Simulation summary

Calculations on Cu2BaSi [Pmmn] with PET-OMat-S (machine-learned potential) (remark: without LO-TO splitting) yield a highest optical phonon frequency at Γ of 321 cm^-1. Calculations on Cu6Pt [R-3m] with PET-MAD-S 1.6 (machine-learned potential) (remark: without LO-TO splitting) yield a highest optical phonon frequency at Γ of 230 cm^-1. Calculations on Ga3IrY2 [P63/mmc] with PBEsol (remark: without LO-TO splitting) yield a highest optical phonon frequency at Γ of 260 cm^-1. Calculations on RhSrBaGe [R3m] with PBEsol (remark: without LO-TO splitting) yield a highest optical phonon frequency at Γ of 218 cm^-1. Calculations on Ru2IrCo [P-6m2] with SevenNet-l3i5 (machine-learned potential) (remark: without LO-TO splitting) yield a highest optical phonon frequency at Γ of 299 cm^-1. Calculations on MgSr2Sb2 [Cmc21] with PBEsol (remark: without LO-TO splitting) yield a highest optical phonon frequency at Γ of 253 cm^-1. With PBEsol, we obtain for Ga5Co2Ba [Immm] (remark: without LO-TO splitting) a highest optical phonon frequency at Γ of 326 cm^-1. With PBEsol, we obtain for Al3ZnCa3Ge2 [P-62m] (remark: without LO-TO splitting) a highest optical phonon frequency at Γ of 284 cm^-1. Calculations on MoV2Se6 [C2/m] with rVV10 (remark: without LO-TO splitting) yield a highest optical phonon frequency at Γ of 339 cm^-1. With PET-OMAD-S+D3(BJ) (machine-learned potential), we obtain for Ga2S2Te [Cc] (remark: without LO-TO splitting) a highest optical phonon frequency at Γ of 378 cm^-1. Calculations on CrTi2Zr2N5 [I4mm] with PET-OMat-S (machine-learned potential) (remark: not the ground state; without LO-TO splitting) yield a highest optical phonon frequency at Γ of 599 cm^-1. Calculations on Nb2HfSe6 [C2/m] with rVV10 (remark: without LO-TO splitting) yield a highest optical phonon frequency at Γ of 265 cm^-1. Calculations on PbLiRbCl6 [P312] with PBEsol (remark: without LO-TO splitting) yield a highest optical phonon frequency at Γ of 284 cm^-1. With PBEsol, we obtain for BiLu2O2 [I4/mmm] (remark: without LO-TO splitting) a highest optical phonon frequency at Γ of 564 cm^-1. With PBEsol, we obtain for Lu2TlF7 [Cmmm] (remark: without LO-TO splitting) a highest optical phonon frequency at Γ of 514 cm^-1. With PET-OMat-S (machine-learned potential), we obtain for CuAgCo2 [R3m] (remark: without LO-TO splitting) a highest optical phonon frequency at Γ of 285 cm^-1.